DFT results

Cs₂BaKrO₂ (No. 166)
functional: rev-vdW-DF2
cell volume per atom: 30.7 Å3/atom

Σ5(310) tantalum bicrystal with two boron atoms at the interface
functional: DFT (PBE)
GB energy: -1.09 J m⁻²
segregation energy E_seg of the most weakly bound solute atom: -2.74 eV
grain boundary excess volume per unit area: 0.410 Å

tantalum disilicide (TaSi₂) (No. 139)
functional: r2SCAN meta-GGA
density ρ: 9.05 g/cm^3
energy above the convex hull of competing phases: 82 meV atom⁻¹
E_coh: 6.14 eV/atom
density of states at the Fermi level: 0.26 per eV per atom
observed: TaSi2 (C40, P6222): density = 9140 kg/m³

BaLu₃Ir₄ (No. 123)
functional: r2SCAN meta-GGA
density ρ: 14.76 g/cm^3
E_coh: 6.13 eV/atom
density of states at the Fermi level: 0.299 per eV per atom